First-principles data

r2SCAN meta-GGA run on ScGa2 (Imma) finished: resistivity at 300 K of a square wire 8 nm wide in r2SCAN = 29.1 μΩ cm